Simulation summary

## Ag2SnSeS2 in Cc
DFT-HSE06 results
computed least direct gap: 0.99 eV
density: 5.10 g/cm³
energy above competing phases: -5 meV/atom

## monoclinic Tl3P11 in Cm, No. 8
HSEsol results
computed least direct gap: 1.10 eV
density: 4.76 g/cm³

## monoclinic MnK3O3 in P21/c, No. 14
DFT-HSE06 results
computed least direct gap: 3.15 eV

## orthorhombic CdBaS2 in Pnma, No. 62
r2SCAN+rVV10 results
computed least direct gap: 2.12 eV

## rhombohedral C3A (Ca3Al2O6) in R-3, No. 148
PBE0 results
computed least direct gap: 5.72 eV
density: 2.97 g/cm³
energy above competing phases: 69 meV/atom
experimental value: Ca3Al2O6 (Pa-3): density = 3.04 g/cm³ (293 K)

## Ag2CdGeTe4 in Pc
DFT-HSE06 results
computed least direct gap: 0.97 eV
density: 5.82 g/cm³
energy above competing phases: -11 meV/atom

## BaCaPb in Pnma
DFT-HSE06 results
computed least direct gap: 0.66 eV

## rhombohedral ZnH3CPO4 in R-3, No. 148
DFT-HSE06 results
computed least direct gap: 6.76 eV

## hexagonal LiSiB in P63mc, No. 186
r2SCAN+rVV10 results
computed least direct gap: 1.66 eV

## hexagonal CuKSe in P63/mmc, No. 194
DFT-HSE06 results
computed least direct gap: 1.42 eV

## hexagonal HoCsTe2 in P63/mmc, No. 194
DFT-HSE06 results
remark: 4f levels left out
computed least direct gap: 2.73 eV

## monoclinic CdAg2GeTe3Se in Cm, No. 8
DFT-HSE06 results
computed least direct gap: 0.63 eV

## orthorhombic barium zinc fluoride (BaZnF4) in Cmc21, No. 36
DFT-HSE06 results
computed least direct gap: 7.16 eV

## cadmium metagermanate ilmenite in R-3, No. 148
HSE06+D3 results
computed least direct gap: 3.71 eV
density: 7.00 g/cm³
energy above competing phases: 5 meV/atom
experimental value: CdGeO3 (diopside type, C2/c): density = 5.7 g/cm³ (direct density measurement)

## orthorhombic GaGeBr in Cmcm, No. 63
DFT-HSE06 results
computed least direct gap: 0.90 eV

## trigonal AlBiTeO6 in P312, No. 149
DFT-HSE06 results
computed least direct gap: 4.01 eV